compound, space group, system, functional, remark, result
NbMoAl6, Cmmm, -, MACE-MPA-0 (machine-learned potential), -, compression modulus 152 GPa
orthorhombic TiWO5, "Pmm2, #25", in the HfWO5 lattice, PBE, -, average electron effective mass 0.62 m₀
monoclinic SnGeO4, "P2/c, #13", -1% biaxial strain parallel to (001), rigid-ion Morse (force field), -, atomic volume 10.4 Å3/atom
tetragonal In5PAs4, "I-4m2, #119", -, PBEsol, -, atomic volume 27.7 Å3/atom
cubic TiWMoAl, "F-43m, #216", -, revTPSS, -, D(E) averaged from about 0.2 eV below to about 0.2 eV above EF 1.018 states/eV per atom; mean Fermi speed 2.535 10⁵ m/s
tetragonal Sr2NbTiO6, "P4/mmm, #123", -, rev-vdW-DF2, "doubtful: the k-mesh, or the interpolation on it, may be too coarse", D(E) averaged from about 0.2 eV below to about 0.2 eV above EF 0.189 states/eV per atom
GeSb2Se4, -, nanosheet, PBEsol, -, average two-dimensional elastic modulus E2D 87.32 N/m
hexagonal RuCu, "P-6m2, #187", -, r²SCAN, -, atomic volume 12.9 Å3/atom